| Crystal | Space group | Theory | Result |
|---|---|---|---|
| Au<sub>2</sub>Zn<sub>3</sub> | Fdd2, no. 43 | r2SCAN+rVV10 | degree of current spin polarization (negative when minority-spin dominated) 0.00 %; root-mean-square Fermi speed ⟨v_F²⟩^(1/2) 9.82 10⁵ m/s; lowest Drude plasma frequency in any crystal direction 5.67 eV; resistivity scaling figure of merit ρ<sub>0</sub> × λ 14.4 10⁻¹⁶ Ω m²; ρ<sub>0λ</sub> along the optimal transport axis 12.6 10⁻¹⁶ Ω m²; (ρλ)_max (worst axis) 15.9 10⁻¹⁶ Ω m² |
| LiHf<sub>2</sub>S<sub>4</sub> | Fd-3m, no. 227 | r2SCAN | degree of current spin polarization (negative when minority-spin dominated) 0.00 %; lowest Drude plasma frequency in any crystal direction 2.81 eV; maximum directional plasma frequency ω<sub>p</sub>,max 2.81 eV; resistivity scaling figure of merit ρ<sub>0</sub> × λ 23.2 10⁻¹⁶ Ω m²; ρ<sub>0λ</sub> along the optimal transport axis 23.2 10⁻¹⁶ Ω m²; (ρλ)_max (worst axis) 23.2 10⁻¹⁶ Ω m² |